## Bi1 Fe1 Nb1 O6 Sr1 [No. 146]
DFT (PBEsol) results
average volume per atom: 12.8 Å3/atom

## Ir1 Pd2 [No. 139]
DFT (PBEsol) results
elastic tensor component C<sub>13</sub>: 208.8 GPa
elastic tensor component C<sub>33</sub>: 328.3 GPa
elastic tensor component C<sub>44</sub>: 121.0 GPa
Poisson's ratio ν<sub>H</sub> in the Hill approximation: 0.329
polycrystalline longitudinal sound velocity: 4.977 km s⁻¹
polycrystalline transverse sound velocity: 2.513 km s⁻¹

## CuPt-ordered copper gallium disulfide
SevenNet-0 (machine-learned potential) results
energy per atom referenced to the P-4m2 atomic arrangement: 71.50 meV atom⁻¹

## C<sub>6</sub>H<sub>8</sub>B<sub>2</sub>Te<sub>4</sub> [No. 2], at p = 2 GPa
HSE06+D3 results
cell length a: 4.193 Å
unit-cell parameter b: 6.570 Å
lattice constant c: 10.91 Å
D<sub>calc</sub>: 3.522 g/cc
average distance from each atom to its closest neighbor: 1.393 Å
shortest Te nearest-neighbour distance: 1.659 Å